Calculated properties

Calculations on an ordered monolayer of the phosphonic acid C18H39O3P (R-PO(OH)2 → RPO3* + H2, R = octadecyl) on bare (0001)-oriented cobalt surface (packing density 4.76 molecules/nm², 1 per supercell) with BEEF-vdW on rev-vdW-DF2 geometries (remark: this kind of calculation missed its lab check; such changes were mostly too negative) yield a work function shift relative to the uncoated surface of -1.59 eV.
With r2SCAN+rVV10//rev-vdW-DF2, we obtain for Ni(PF$_{3}$)$_{3}$ adsorbate on NiAl(100), Al-terminated (remark: the same calculation in rev-vdW-DF2 missed its lab check; some starts fell apart, so it may be short-lived) a ΔE$_{f}$ [Ni(s), HF(g), PH$_{3}$(g), H$_{2}$(g) reference] of -8.15 eV.
Calculations on an O atom (neighbours Ga at 1.88 Å (which has 5 O), Zn at 1.95 Å (4 O), In at 2.11 Å (6 O); 2.21 Å from the defect) at an O vacancy (charge +2; the missing O was bonded to 1 In and 2 Ga; nearest metals Ga at 2.1 Å, Ga at 2.2 Å, In at 2.8 Å, In at 3.4 Å and In at 3.5 Å) in amorphous multicomponent oxide with In, Ga and Zn cations in a mole ratio of 3:1:1 (broadened by 1 eV, energy scale aligned to the experimental peak of ZnO) with LAK with a full core hole on r2SCAN geometries (remark: such values missed their lab check; a learned potential made the glass) yield a photon energy at which the O K-edge absorption cross section first reaches 0.25 Mb of 531.92 eV, a normalized first moment of the O K-edge XAS spectrum over 528–548 eV of 538.42 eV, an O K-edge XAS peak position (1st of 2 peaks) of 533.4 eV and an absorption peak position E$_{peak}$ at the O K edge (peak 2 of 2) of 539.5 eV.
With r2SCAN+rVV10, we obtain for the reaction NH3 → NH2* + H* (dissociative adsorption) on clean InP(110) (lateral cell area of 1.47 nm²) (remark: this method missed its lab check on barriers) an E$_{a}$ (relative to the adsorbed state) of 2.01 eV, a transition state energy with respect to the isolated reactants of 0.74 eV and an E$_{a}$,rev of 0.24 eV.
With transition-state theory on HSE06-D3(BJ)//r2SCAN+rVV10 with a ωB97M-V cluster correction, we obtain for the etch step (*Si)3CH + HF(g) → (*Si)3CF + H2(g) (HF replacing H) on 4H-SiC(000$\bar{1}$) with a single hydrogen atom chemisorbed on each first-layer C atom (0.98 nm² slab model) (remark: r2SCAN+rVV10 missed its lab check on barriers; on the hexagonally stacked one of this polytype's two terraces) a log base 10 of the number of barrier crossings per second per open site from the gas at 25 °C and 1 Torr of -63.5, a log base 10 of the number of barrier crossings per second per open site from the gas at 250 °C and 1 Torr of -34.5, a log base 10 of the number of barrier crossings per second per open site from the gas at 600 °C and 1 Torr of -18.9, a log10 k (k in s⁻¹, reaction from the adsorbed state, 25 °C) of -57.5 and a log10 k (k in s⁻¹, reaction from the adsorbed state, 250 °C) of -27.5.
Calculations on the silicon interstitial ($\mathrm{Si_{i}}$) in Al$_{7}$BN$_{8}$ in Cm, no. 8 (alloy with ordered site occupancies) with G0W0 from r2SCAN + r2SCAN relaxation energies (remark: a lower state may be missing; the host's gap may be too narrow; not converged with the cell's size; not checked against measurements) yield a trap level E$_{t}$ − E$_{v}$ (2+/+) of 3.58 eV and a trap level E$_{t}$ − E$_{v}$ (-/2-) of 4.78 eV.
Calculations on Er on the Ge site in cristobalite-like GeSe₂ in I-42d with DD-RSH-CAM (remark: this method missed its lab check; 4f levels left out) yield a trap level E$_{t}$ − E$_{v}$ (+/-) of 0.83 eV and a trap depth E$_{c}$ − E$_{t}$ (+/-) of 2.02 eV.
With ωB97M-V/SMD//B3LYP-D4, we obtain for the wet-etch step in which HF, together with HCl, breaks the Si-O bond of Si(OH)$_{2}$F-OH in water (3 additional explicit water molecules, 1 M preassociated etchant, associative pathway) (remark: this method missed its lab check) an electronic energy of the pre-reaction complex with respect to the separated reactants of -51.2 kJ mol⁻¹, a TS1 electronic energy relative to infinitely separated reactants (Si-F bond forming, H transferring) of -28.0 kJ mol⁻¹, an electronic energy ΔE of the first intermediate (an adduct) with the separated reactants as zero of -64.4 kJ mol⁻¹, a second-step (H transfer) transition-state electronic energy relative to the reactants at infinite separation of -47.5 kJ mol⁻¹, an INT2 (adduct) electronic energy relative to infinitely separated reactants of -70.0 kJ mol⁻¹ and an electronic energy change from the separated reactants to transition state 3 (Si-O bond dissociation) of -63.7 kJ mol⁻¹.
Calculations on RuCl₄* → RuCl₃* + Cl* on RuAl(100), Al-terminated, 2.8 CH₃CH(CH₂)CH₃ nm⁻² precoverage (1.07 nm² of surface per periodic cell) with harmonic transition-state theory on rev-vdW-DF2 (remark: this method missed its lab check on clean surfaces' barriers; the layer rearranges into a higher form than its reference, and a lower one may exist; may be too fast, as any rise to the separated fragments isn't counted) yield a log₁₀ of the forward rate constant k$_{f}$ (s⁻¹) at 200 °C of 7.3, a log₁₀ of the forward rate constant k$_{f}$ (s⁻¹) at 300 °C of 8.3 and a log₁₀ of the forward rate constant k$_{f}$ (s⁻¹) at 400 °C of 9.0.
With r2SCAN-D4/SMD//B3LYP-D4, we obtain for Ge-O bond breaking by OH⁻(aq) in GeO$_{2}$ modeled as a Ge(OGeH$_{3}$)$_{2}$(OH)-OGeH$_{3}$ cluster (3 additional explicit H₂O, etchant at 1 mol L⁻¹, associative reaction path) (remark: this method missed its lab check) a Gibbs energy of activation at 25 °C taken as the largest increase from the reactants or any preceding minimum of 35.9 kJ mol⁻¹ and a log10(k$_{Eyring}$/s⁻¹) per bond at 25 °C with 1 mol/L etchant of 6.5.
Calculations on polar orthorhombic (Pca21) ZrO2 with Mg on 6.25% of the cation sites and Mo on 6.25% of the cation sites (stress-free, one quasi-random Zr28Mg2Mo2O64 cell) with r2SCAN+rVV10 yield an effective coordination of O atoms of 3.3 and a mean bond length around O of 2.117 angstrom.
Calculations on an O atom (bonded to 1 Ga and 2 Zn; 3.23 Å from the defect) at an O vacancy holding one H (charge +1; as H on metal; the missing O was bonded to 3 Ga; nearest metals Ga at 1.8 Å, Ga at 1.9 Å, Ga at 2.9 Å, Ga at 3.5 Å and Zn at 3.5 Å) in amorphous gallium-zinc oxide (2:1 Ga:Zn) with LAK on r2SCAN geometries (remark: such values missed their lab check; a learned potential made the glass) yield a C_Q(¹⁷O) of 4.77 MHz.
Calculations on an interstitial germanium impurity in amorphous hydrogenated carbon (a-C:H, 36% H) (Fermi level in the centre of the gap) with r2SCAN+rVV10 on r2SCAN geometries (remark: not checked against measurements; the glass is a bond-switching model; no lower charge was tried) yield a ground-state charge state of 0.00 e.
Calculations on FeAl in Pm-3m (in shear on (112) along [-1-11], other stresses relaxed) with r2SCAN meta-GGA (remark: not checked against measurements; a lower, probably false magnetic state was set aside; run without spin, though a magnetic state lies lower at the highest stress; in r2SCAN an instability sets in before the peak) yield a shear strain (engineering) at peak stress of 25.6 %.
Calculations on RhCp(CO)2 adsorbed on Rh(100) with rev-vdW-DF2 (remark: this method missed its lab check; an adsorbate's ring lies on the surface, and has nearly left its metal) yield a chemisorption or physisorption energy (negative if bound) of -4.12 eV and a ΔE$_{f}$ [Rh(s), CH$_{4}$(g), H$_{2}$O(g), H$_{2}$(g) reference] of 6.04 eV.
Calculations on the substitutional Cu-P pair (both on Mo sites) in Mo (molybdenum) in Im$\bar{3}$m, no. 229 (supercell of 108 sites, pair distance 2.64 Å, ideal sites 2.73 Å apart, 3 shared host neighbours) with r2SCAN meta-GGA yield a relaxation volume change ΔV$_{rel}$ on pairing of 0.3 Å^3, a maximum host-atom displacement of 0.06 angstrom, a Cu Bader charge of -0.31 e, a shortest Cu-Mo interatomic distance of 2.72 angstrom, a distance of the copper atom from its nominal lattice position of 0.08 angstrom and a P Bader charge of -0.98 e.